## monoclinic hafnia (P2_1/c), Al dopant on a Hf site adjacent to an interstitial H atom, total magnetic moment 1 μB for q = +1 and 0 μB for q = 0
DD-r2SCAN results
remark: the same atoms are lower as another defect; such values missed their lab check
vertical emission energy for radiative electron capture at charge state +1: 4.28 eV

## α-quartz SiO2 (P3221), Sn on Si's site next to a vacancy of O, net spin 1 μB at charge +1 and 0 μB at charge 0
r²SCAN results
remark: one charge is never the lowest (negative U); such energies were too low in their lab check
vertical emission energy for radiative electron capture at charge state +1: 3.30 eV
vertical photoionization energy for hole emission from charge state +1: 3.31 eV

## 4H-SiC (P63mc), interstitial B, net spin 0 μB at charge +3 and 1 μB at charge +2, in a metastable form at charge +3
DD-r2SCAN results
remark: such values missed their lab check
vertical emission energy for radiative electron capture at charge state +3: 2.14 eV
vertical photoionization energy for electron emission from charge state +2: 3.23 eV
vertical photoluminescence energy for hole capture at charge +2: 0.28 eV
vertical photoionization energy for hole emission from charge state +3: 1.36 eV

## β-silicon nitride, Au dopant on a Si site, N↑ − N↓ equivalent to 0 μB at q = -1 and 1 μB at q = -2, higher-lying local minimum at q = -1
HSE results
remark: a lower electronic state was found; such energies were too low in their lab check
vertical emission energy for radiative electron capture at charge state -1: 2.97 eV
vertical photoionization energy for electron emission from charge state -2: 4.28 eV
vertical photoluminescence energy for hole capture at charge -2: 1.49 eV
vertical photoionization energy for hole emission from charge state -1: 2.80 eV